Calculated properties

crystal  symmetry  system  theory  remark  result
L10 PdZn  P4/mmm  -  DFT (r2SCAN)  not checked against measurements  product ρλ of resistivity and mean free path (constant mean free path, along a) 14.6 ×10⁻¹⁶ Ω m²; product ρλ of resistivity and mean free path (constant mean free path, along c) 7.27 ×10⁻¹⁶ Ω m²; product ρλ of resistivity and mean free path (constant mean free path, averaged over directions) 10.9 ×10⁻¹⁶ Ω m²
gaseous Bi(SH)2⁻  -  singlet, anion of: bis(sulfanyl)bismuth  ωB97X-D3(BJ)  -  zero-point energy 0.496 eV; lowest harmonic wavenumber 101 cm-1; highest harmonic wavenumber 2733 cm-1
dangling bond of Ge3≡Ge• type near the Ge(001)/GeO$_2$ interface  -  1.4 Å into the Ge from interface 2  hybrid DFT (HSE06)  one site in one model; shallow levels aren't counted  stable charge with the Fermi level at the VBM of Ge 0.00 e; stable charge with the Fermi level at the CBM of Ge -1 e
amorphous In-Ga-Zn-O (In:Ga:Zn = 1:2:1)  -  In atom (neighbours O at 2.09, 2.11, 2.15, 2.17 and 2.34 Å; nearest metal Ga at 3.04 Å; 4.82 Å from the defect) at an O vacancy (charge +1; the missing O was bonded to 1 In, 1 Ga and 1 Zn; nearest metals Ga at 2.0 Å, Zn at 2.0 Å, In at 2.9 Å, Ga at 3.1 Å and Ga at 3.2 Å)  DFT (r2SCAN)  not checked against measurements; a learned potential made the glass; this method's Ga and In couplings were 30 to 70% too small in two measured radicals; the isotropic part lacks core polarization; this form is never the stable one in HSE06  isotropic ¹¹⁵In hyperfine coupling 107 MHz; principal ¹¹⁵In hyperfine value (smallest in size) 106 MHz; principal ¹¹⁵In hyperfine value (middle in size) 106 MHz; principal ¹¹⁵In hyperfine value (largest in size) 109 MHz
α-quartz SiO2  P3221  P on Si's site next to interstitial F, charge +1, C1 symmetry, atom: the defect's F, with 1 Si as neighbours  DFT (r2SCAN)  -  on-site force constant (stiffest axis, with all other atoms held) 27.3 eV/Å²; on-site force constant (middle axis, with all other atoms held) 4.99 eV/Å²; on-site force constant (softest axis, with all other atoms held) 3.96 eV/Å²
Si$_2$V  P6$_2$22  jump of one host V atom into a neighboring V vacancy, 3.09 Å jump with fractional vector 0.5, 0, -0.33  DFT (r2SCAN)  not checked against measurements; not relaxed in its magnetic state  energy barrier 4.79 eV
an N vacancy near the interface of Si3N4 on the polar faces of GaN  -  6.0 Å into the GaN from interface 2, the N face, (000-1), of GaN against Si3N4, at a site bonded to 4 Ga  TASK  one site in one model; the same calculation in HSE06 missed its lab check  effective correlation energy U (charge +2) -0.12 eV; effective correlation energy U (charge +1) 2.82 eV; effective correlation energy U (charge 0) 0.00 eV
the gas-phase reaction As(OH)2 → As(OH) + OH  -  -  a collision-limit estimate on ωB97M(2)//PBE0-D3(BJ)  not checked against measurements  log10 of an upper bound on the high-pressure rate constant in s⁻¹ (200 °C) -21.9; log10 of an upper bound on the high-pressure rate constant in s⁻¹ (300 °C) -15.2; log10 of an upper bound on the high-pressure rate constant in s⁻¹ (400 °C) -10.5
the gas-phase reaction Zr(NMe2)(OMe)3 → Zr(NMe2)(OMe)2 + OMe  -  -  a collision-limit estimate on ωB97M(2)//PBE0-D3(BJ)  not checked against measurements  log10 of an upper bound on the high-pressure rate constant in s⁻¹ (200 °C) -32.7; log10 of an upper bound on the high-pressure rate constant in s⁻¹ (300 °C) -23.7; log10 of an upper bound on the high-pressure rate constant in s⁻¹ (400 °C) -17.3
an isolated pair of neutral O and Ca atoms  -  lowest electronic state found, head-on collision, by centre-of-mass energy  scalar-relativistic MP2  not checked against measurements; less sure, as one determinant describes the pair poorly  distance of closest approach (at 100 eV) 0.747 Å
the gas-phase dissociative electron attachment e⁻ + InEtCl2 → InCl2 + C2H5⁻  -  -  CCSD(T)//ωB97X-D3(BJ)  not checked against measurements  thermochemical threshold energy at 0 K 2.76 eV
isolated slab with 7 metal-atom layers built from bulk ferroelectric Pca21 HfO$_2$ in the (110) orientation  -  polar axis c, bare  one-shot HSE06 on r²SCAN+rVV10 orbitals and geometries  not checked against measurements  surface energy (mean of both faces) 1.8 J/m2; energy relative to the bulk monoclinic (P21/c) phase 642.4 meV per cation; energy of the crystal that it was cut from relative to the bulk monoclinic (P21/c) phase 71.9 meV per cation
Ni/TiN(111) (single adatom, 1 ML NH adsorbed at next-layer N sites)  -  -  rev-vdW-DF2  the same calculation in r2SCAN+rVV10 missed its lab check on metal adatoms; the program warned about an electronic state; an idealized termination  adsorption energy from the free atom (negative if bound) -3.298 eV
c-ZrO$_2$ (100) slab in vacuum (Fm-3m, 2 cation layers)  -  bare, held to its symmetry  LDA on r²SCAN+rVV10 geometries  not checked against measurements; keeps its phase only while its symmetry is held  surface energy (mean of both faces) 3.1 J/m2; energy relative to the bulk monoclinic (P21/c) phase 2576.6 meV per cation; magnitude of the difference between its faces' vacuum levels 0.00 eV
gaseous Al(NMe2)3  -  name: tris(dimethylamido)aluminium  ωB97X-D3(BJ)  -  Al-N distance (center to ligand) 1.778 Å; N-Al-N angle 120 degrees
clean W(110) surface  -  reaction HfCp(OMe)3 → Hf(C5H5)(OMe)2* + OMe* (HfCp(OMe)3 = (cyclopentadienyl)trimethoxohafnium) at a full inhibitor layer of acetic acid (bound by AcOH → C2H3O2* + ½ H2; 7.4 per nm²), 1.48 nm² cell, gas at 10 Pa  transition-state theory on rev-vdW-DF2//r²SCAN+rVV10  not checked against measurements; from a constrained structure, not a true saddle; the final products' energy is unknown; with estimated vibrations  log10 of the net rate per site in s⁻¹, ignoring competing reactions (150 °C) -87.4; log10 of the net rate per site in s⁻¹, ignoring competing reactions (250 °C) -71.9; log10 of the net rate per site in s⁻¹, ignoring competing reactions (350 °C) -61.3
CoSi$_2$  Fm$\bar{3}$m  interstitial platinum atom  DFT (PBEsol)  not checked against measurements  formation energy relative to that of Pt's most stable site (extreme Co-rich limit, where a native defect costs no energy) 1.19 eV; formation energy relative to that of Pt's most stable site (extreme Si-rich limit, where a native defect costs no energy) 2.04 eV; formation energy relative to that of Pt's most stable site (chemical potentials midway between their two extremes) 1.62 eV
InP  F-43m  Te on P's site at the coherent twin boundary on (111), a rotation twin, charge +1  PBEsol on rescaled r²SCAN geometries (VASP)  not checked against measurements; uncertain by about 0.005 eV from the potential step across the fault  segregation energy (on the site nearest the fault plane, negative if bound, from the side of the polar fault on which the guest's energy is lower) -0.007 eV
InGaZnO$_4$ in the amorphous state  -  O atom (neighbours Ga at 1.82 Å (which has 4 O), Ga at 1.84 Å (4 O), Zn at 2.05 Å (6 O); 2.88 Å from the defect) at an O vacancy (charge 0; the missing O was bonded to 2 Ga and 1 Zn; nearest metals Ga at 1.1 Å, Zn at 2.1 Å, Ga at 2.8 Å, Ga at 3.0 Å and Ga at 3.2 Å), 1 eV broadening, energy scale calibrated to ZnO's measured peak  r²SCAN with half a core hole  such values missed their lab check; a learned potential made the glass  onset of the O K-edge absorption (where the cross-section reaches 0.25 Mb) 532.37 eV; centroid of the O K-edge absorption (over 528 to 548 eV) 539.20 eV; peak energy of the O K-edge absorption (1st of 3 peaks) 533.7 eV; peak energy of the O K-edge absorption (2nd of 3 peaks) 536.8 eV; peak energy of the O K-edge absorption (3rd of 3 peaks) 541.6 eV
Al$_2$Ti  Cmmm  jump of one host Al atom into a neighboring Al vacancy, 2.88 Å jump with fractional vector 0, -0.17, 0.5, from the 2b Al site to the 4j Al site, with the a axis shorter than b  PBEsol + a wind-force scattering model  the same calculation in r2SCAN missed its lab check; the scattering model may not suit this case; its sign is often wrong in transition metals  electron-wind coefficient K, the wind's effective charge times the resistivity (negative if pushed along the electron flow) (current along the jump) -51 μΩ cm
β-Si3N4(0001) with 6.0 NH2 and 6.0 NH per nm²  -  etch step (*N)2SnF2 + H2O(g) → (*N)SnF2(OH) + *NH (H2O breaking the Sn-N back bond; once the site has reacted with 1 HF; Sn in place of the reacting Si atom; the site also has a dative bond to *NH2), 1.50 nm² cell  RPBE//r²SCAN+rVV10  not checked against measurements  adsorption energy before reaction (negative if bound) -0.22 eV; reaction energy (from the separated reactants to the product) 0.08 eV
4H-CSi  -  interstitial cobalt atom, 4H polytype, charge 0, spin 1/2, about Cs symmetry  hybrid DFT (HSE06)  this charge is never the stable one  net spin on all the C atoms 0.14 electrons; net spin on all the Co atoms 0.87 electrons; net spin on all the Si atoms -0.01 electrons
hexagonal GaN  -  substitutional boron on the gallium site complexed with interstitial nitrogen, charge -1, atom: Ga with 5 N at 1.99 to 2.20 Å, 2.0 Å from the defect  DFT (r2SCAN)  -  Bader charge of Ga (ground state) 1.65 e; change in the Bader charge of Ga (from the perfect crystal) 0.04 e
amorphous In-Ga-Zn oxide (In:Ga:Zn = 1:1:4)  -  O atom (bonded to 2 Ga and 1 Zn; 3.05 Å from the defect) at interstitial H (charge +1; as a hydroxyl; nearest metals Zn at 2.3 Å, Ga at 2.4 Å, Ga at 2.7 Å, Zn at 2.8 Å and Zn at 3.2 Å)  DFT (r2SCAN)  such values missed their lab check; a learned potential made the glass; includes a lasting rearrangement of the glass  quadrupole coupling C_Q of ¹⁷O 5.64 MHz; field-gradient asymmetry η 0.32
wurtzite OZn  P6$_3$mc  substitutional carbon on the zinc site, charge +2, C relaxed off the site, no free-carrier scattering, 1e20 defects/cm³, 300 K, relaxation-time approximation  r²SCAN + T-matrix and Boltzmann transport  this method missed its lab check on dopants that give free carriers; the defect's scattering is probably a little low; rough, as an atom is too loosely held to be harmonic  phonon frequency (below which 50% of the heat is carried) 2.7 THz; phonon mean free path (below which 50% of the heat is carried) 14 nm
aqueous cleavage of the Si-H bond of Si-H at a corner of a ten-atom cage cut from silicon and capped with H, as on a (111) face (a cluster model of silicon) by OH⁻  -  3 further explicit waters, etchant at 1 mol/L, associative path  PBE0-D3(BJ)/SMD//B3LYP-D4  this method missed its lab check  Gibbs energy barrier at 25 °C (largest rise from the reactants or any minimum reached first) 93.0 kJ/mol; log10 of the Eyring rate per bond in s⁻¹ (25 °C, 1 mol/L of etchant) -3.5
one N2 molecule on free-standing monolayer h-BN with a ten-atom hole (two fused rings) whose 8 rim atoms each carry one H  -  the relaxed defect's two sides differ, and one is called the upper  r²SCAN+rVV10  r2SCAN+rVV10 missed its lab check on the few such cases measured  energy relative to the free gas (at the transition state for passing through) 0.197 eV; adsorption energy (in its physisorption well on the upper side, negative if bound) -0.116 eV; adsorption energy (in its physisorption well on the way out below, negative if bound) -0.119 eV; barrier to pass through the sheet from its physisorption well on the upper side 0.31 eV
the aqueous cleavage of the Si-Si bond of SiH2(OH)-SiH2PH2 (a cluster model of phosphorus-doped silicon) by F⁻  -  3 further explicit waters, etchant at 1 mol/L, associative path  ωB97M-V/SMD//B3LYP-D4  this method missed its lab check  Gibbs energy of the product complex relative to the separated reactants (25 °C) -62.8 kJ/mol
free-standing Hf$_{0.5}$Zr$_{0.5}$O$_2$ slab (parent phase: tetragonal P42/nmc, orientation: (112), cation layers: 10)  -  indexed on a 3.6 × 3.6 × 5.2 Å cell, Hf and Zr in alternate planes, bare  PBEsol on r²SCAN+rVV10 geometries  not checked against measurements; it may have no barrier to the lower form; only metastable  surface energy (mean of both faces) 1.6 J/m2; energy relative to the bulk monoclinic (P21/c) phase 467.2 meV per cation; magnitude of the difference between its faces' vacuum levels 0.00 eV
elementary step C$_2$H$_6$* → C$_2$H$_5$* + H* at the Si/Ti-terminated (0001) surface of Ti$_5$Si$_3$  -  -  rev-vdW-DF2  the program warned about an electronic state  C-H distance in the transition state (breaking bond) 1.47 Å; magnitude of the transition state's imaginary frequency (rigid slab) 914 cm-1; net Bader charge on the adsorbate in the transition state -0.61 e; zero-point correction to the forward barrier -0.14 eV
a parallel bilayer of CdBr2 on InSe in AbbA CaB stacking  -  sites lettered from the bottom, anions in capitals, strained to a common lattice  rev-vdW-DF2 with spin-orbit coupling  not checked against measurements  theoretical band gap 1.4 eV
TiN(001)/monoclinic ZrO$_2$(010)/TiN(001) capacitor with excess oxygen (5.5 atoms/nm²)  -  Zr atom (bonded to 7 O at 2.09 to 2.39 Å; 2.3 Å from the defect's centre; 3.1 Å into the monoclinic ZrO2(010) from the electrode's outer plane) at an O vacancy (2.0 Å into the monoclinic ZrO2(010) from the electrode's outer plane) in a stack  PBEsol ΔSCF on r²SCAN geometries  atoms' shifts narrowly missed their lab check; one small model of the interface; includes a wider rearrangement of the stack; atoms move off their sites; the defect has rebonded away from its first site; without the defect, a final state screened by an electron from the metal, up to 1 eV under the poorly screened one; a final state screened by an electron from the metal, up to 1 eV under the poorly screened one  core-level Zr 3d binding-energy shift (relative to the same atom without the defect) 0.16 eV; initial-state part of the Zr 3d shift (relative to the same atom without the defect) 0.24 eV; final-state (screening) part of the Zr 3d shift (relative to the same atom without the defect) -0.08 eV